Within GGA-PBEsol, CuOSSc in #129 is found to have a me* of 0.41 m₀. Ca6GeSi3Sr2 in #6 was studied in r²SCAN, where its me* equals 0.25 m₀. Within GLLB-SC, a 2D sheet of 1T-SSeSn (N = 5 layers) is found to have a me* of 0.37 m₀. CdRb2S4Zn2 in #12 was studied in GGA-PBEsol, where its me* equals 0.24 m₀. Within SOGGA, CaNO2Ta in #140 is found to have a me* of 0.33 m₀. Pt2OCl2 in I41/amd was studied in HSE06, where its me* equals 1.27 m₀. Al2AsIn3Sb4 in #119 was studied in r²SCAN, where its me* equals 0.04 m₀. AsCs2Ga2OP in #8 was studied in r²SCAN, where its me* equals 0.32 m₀. CoPTe in P213 was studied in HSE06, where its me* equals 1.47 m₀. AsGa3PSb in #36 was studied in LDA, where its me* equals 0.05 m₀. Within r²SCAN+D3(BJ), H4ISb in #129 is found to have a me* of 1.12 m₀. HI2Sc in #160 was studied in HISS+SOC (remark: doubtful), where its me* equals 0.94 m₀. S5Se3 in #1 was studied in TASK, where its me* equals 0.57 m₀. A 2D sheet of Bi3S4Sb3Te5 in #1 (1-layer slab) was studied in LDA, where its me* equals 0.12 m₀. CF2N2Sr2 in #164 was studied in optB88-vdW, where its me* equals 0.62 m₀. Within HLE17, ScInTe3 in Cmc21 is found to have a me* of 0.56 m₀.